Simulation summary

Calculations on AlInLa (P6̄m2, No. 187) with DFT (r2SCAN) yield a N_5d(E_F) of La in states/(eV·La atom) of 0.94, a N_4f(E_F) of La in states/(eV·La atom) of 0.057, a N_5s(E_F) of In in states/(eV·In atom) of 0.011, a N_5p(E_F) of In in states/(eV·In atom) of 0.20 and a N_3p(E_F) of Al in states/(eV·Al atom) of 0.23. Calculations on Pd₃Zn (I4/mmm, No. 139) with DFT (r2SCAN) yield a N_4d(E_F) of Pd in states/(eV·Pd atom) of 0.61 and a N_3d(E_F) of Zn in states/(eV·Zn atom) of 0.006. Calculations on SrRhCuGe2 (I-4m2) with DFT (r2SCAN) yield a N_4d(E_F) of Sr in states/(eV·Sr atom) of 0.45, a N_4d(E_F) of Rh in states/(eV·Rh atom) of 0.97, a N_3d(E_F) of Cu in states/(eV·Cu atom) of 0.19, a N_4s(E_F) of Ge in states/(eV·Ge atom) of 0.052 and a N_4p(E_F) of Ge in states/(eV·Ge atom) of 0.48. Calculations on Zr2CuAl (Amm2) with DFT (r2SCAN) yield a N_4d(E_F) of Zr in states/(eV·Zr atom) of 1.50, a N_3d(E_F) of Cu in states/(eV·Cu atom) of 0.19 and a N_3p(E_F) of Al in states/(eV·Al atom) of 0.43. With DFT (r2SCAN), we obtain for Fe₄Ir₅Ru (P4/mmm, No. 123) a N_3d(E_F) of Fe in states/(eV·Fe atom) of 0.41, a N_4d(E_F) of Ru in states/(eV·Ru atom) of 1.00 and a N_5d(E_F) of Ir in states/(eV·Ir atom) of 0.56. With DFT (r2SCAN), we obtain for Y2Pd5Au (Pbam) a N_4d(E_F) of Y in states/(eV·Y atom) of 0.24, a N_4d(E_F) of Pd in states/(eV·Pd atom) of 0.037 and a N_5d(E_F) of Au in states/(eV·Au atom) of 0.015. With DFT (r2SCAN), we obtain for HfN₂Zr (P6₃/mmc, No. 194) a N_5d(E_F) of Hf in states/(eV·Hf atom) of 0.070, a N_4d(E_F) of Zr in states/(eV·Zr atom) of 0.12 and a N_2p(E_F) of N in states/(eV·N atom) of 0.022. Calculations on Au₄Ba₂CaGe₃ (P4̄m2, No. 115) with DFT (r2SCAN) yield a N_5d(E_F) of Ba in states/(eV·Ba atom) of 0.47, a N_3d(E_F) of Ca in states/(eV·Ca atom) of 0.32, a N_5d(E_F) of Au in states/(eV·Au atom) of 0.11, a N_4s(E_F) of Ge in states/(eV·Ge atom) of 0.040 and a N_4p(E_F) of Ge in states/(eV·Ge atom) of 0.55. Calculations on Ag₃MgSn₄Sr₂ (P4̄m2, No. 115) with DFT (r2SCAN) yield a N_4d(E_F) of Sr in states/(eV·Sr atom) of 0.31, a N_4d(E_F) of Ag in states/(eV·Ag atom) of 0.084, a N_5s(E_F) of Sn in states/(eV·Sn atom) of 0.051 and a N_5p(E_F) of Sn in states/(eV·Sn atom) of 0.66. With DFT (r2SCAN), we obtain for Y2ScPd5Al2 (P4/mbm) a N_4d(E_F) of Y in states/(eV·Y atom) of 0.76, a N_3d(E_F) of Sc in states/(eV·Sc atom) of 0.69, a N_4d(E_F) of Pd in states/(eV·Pd atom) of 0.27 and a N_3p(E_F) of Al in states/(eV·Al atom) of 0.53. Calculations on Sc6CoAs2 (P-62m) with DFT (r2SCAN) yield a N_3d(E_F) of Sc in states/(eV·Sc atom) of 0.65, a N_3d(E_F) of Co in states/(eV·Co atom) of 0.26, a N_4s(E_F) of As in states/(eV·As atom) of 0.006 and a N_4p(E_F) of As in states/(eV·As atom) of 0.052. With DFT (r2SCAN), we obtain for Zr3NiPt2Ga2Al (Amm2) a N_4d(E_F) of Zr in states/(eV·Zr atom) of 0.32, a N_3d(E_F) of Ni in states/(eV·Ni atom) of 0.16, a N_5d(E_F) of Pt in states/(eV·Pt atom) of 0.12, a N_4s(E_F) of Ga in states/(eV·Ga atom) of 0.014, a N_4p(E_F) of Ga in states/(eV·Ga atom) of 0.11 and a N_3p(E_F) of Al in states/(eV·Al atom) of 0.10. Calculations on Au2InSnBi (C2/m) with r2SCAN+rVV10 yield a N_5d(E_F) of Au in states/(eV·Au atom) of 0.099, a N_5s(E_F) of In in states/(eV·In atom) of 0.13, a N_5p(E_F) of In in states/(eV·In atom) of 0.31, a N_5s(E_F) of Sn in states/(eV·Sn atom) of 0.13, a N_5p(E_F) of Sn in states/(eV·Sn atom) of 0.36 and a N_6s(E_F) of Bi in states/(eV·Bi atom) of 0.048. With r2SCAN+U, we obtain for AgF₄Ni (Cmmm, No. 65) a N_4d(E_F) of Ag in states/(eV·Ag atom) of 0.55, a N_3d(E_F) of Ni in states/(eV·Ni atom) of 0.092 and a N_2p(E_F) of F in states/(eV·F atom) of 0.11. With DFT (r2SCAN), we obtain for CaNiZnSi2 (I-4m2) a N_3d(E_F) of Ca in states/(eV·Ca atom) of 0.26, a N_3d(E_F) of Ni in states/(eV·Ni atom) of 0.57, a N_3d(E_F) of Zn in states/(eV·Zn atom) of 0.018 and a N_3p(E_F) of Si in states/(eV·Si atom) of 0.32. Calculations on Au₂Cs₅Pt (Pbam, No. 55) with DFT (r2SCAN) yield a N_5d(E_F) of Pt in states/(eV·Pt atom) of 0.042 and a N_5d(E_F) of Au in states/(eV·Au atom) of 0.007. With DFT (r2SCAN), we obtain for CNbSnZr (P3̄m1, No. 164) a N_4d(E_F) of Zr in states/(eV·Zr atom) of 0.44, a N_4d(E_F) of Nb in states/(eV·Nb atom) of 0.61, a N_5s(E_F) of Sn in states/(eV·Sn atom) of 0.031, a N_5p(E_F) of Sn in states/(eV·Sn atom) of 0.21 and a N_2p(E_F) of C in states/(eV·C atom) of 0.077. With DFT (r2SCAN), we obtain for Cu₂HfP₂ (P3̄m1, No. 164) a N_5d(E_F) of Hf in states/(eV·Hf atom) of 0.21, a N_3d(E_F) of Cu in states/(eV·Cu atom) of 0.043 and a N_3p(E_F) of P in states/(eV·P atom) of 0.083. Calculations on Rb4FeSe4 (P42/nmc) with r2SCAN+rVV10 yield a N_3d(E_F) of Fe in states/(eV·Fe atom) of 0.30 and a N_4p(E_F) of Se in states/(eV·Se atom) of 0.48. With r2SCAN+rVV10, we obtain for Hf₂Na₃PaTe₆ (P1̄, No. 2) a N_6d(E_F) of Pa in states/(eV·Pa atom) of 0.41, a N_5f(E_F) of Pa in states/(eV·Pa atom) of 1.03, a N_5d(E_F) of Hf in states/(eV·Hf atom) of 0.52, a N_5s(E_F) of Te in states/(eV·Te atom) of 0.002 and a N_5p(E_F) of Te in states/(eV·Te atom) of 0.040. With r2SCAN+rVV10, we obtain for La₅Sb₄Sn (I4/m, No. 87) a N_5d(E_F) of La in states/(eV·La atom) of 0.31, a N_4f(E_F) of La in states/(eV·La atom) of 0.081, a N_5s(E_F) of Sn in states/(eV·Sn atom) of 0.006, a N_5p(E_F) of Sn in states/(eV·Sn atom) of 1.67, a N_5s(E_F) of Sb in states/(eV·Sb atom) of 0.003 and a N_5p(E_F) of Sb in states/(eV·Sb atom) of 0.27. With DFT (r2SCAN), we obtain for Au₂SSr₆ (Pnnm, No. 58) a N_4d(E_F) of Sr in states/(eV·Sr atom) of 0.51, a N_5d(E_F) of Au in states/(eV·Au atom) of 0.016 and a N_3p(E_F) of S in states/(eV·S atom) of 0.057. Calculations on CoMg₄Zn (I4/mcm, No. 140) with DFT (r2SCAN) yield a N_3d(E_F) of Co in states/(eV·Co atom) of 0.84 and a N_3d(E_F) of Zn in states/(eV·Zn atom) of 0.005. With r2SCAN+U, we obtain for AsMnO₆Rh (P3̄1c, No. 163) a N_3d(E_F) of Mn in states/(eV·Mn atom) of 0.62, a N_4d(E_F) of Rh in states/(eV·Rh atom) of 1.18, a N_4s(E_F) of As in states/(eV·As atom) of 0.015, a N_4p(E_F) of As in states/(eV·As atom) of 0.029 and a N_2p(E_F) of O in states/(eV·O atom) of 0.29.